## 4H-SiC(11-20) with hydrogen surface termination, reaction Al(CH3)3(g) + H* → Al(CH3)2* + CH4(g) (exchange with a surface group; the two bonds swap partners) at a surface Si atom, cell area 1.07 nm²
r2SCAN+rVV10 results
length of the new Al-Si bond in the product: 2.48 Å